DFT results

When Sn3GeTe4 (No. 160) (-1.2% (10-10) biaxial strain) is calculated with PBE0 (remark: doubtful: the step to a band edge, which was taken from another method's bands, may not hold here), the calculated Eg is 0.79 eV.
When ZrPCl (No. 156) (+1.6% (0001) biaxial strain) is calculated with HSE06@PBE, the calculated Eg is 2.62 eV.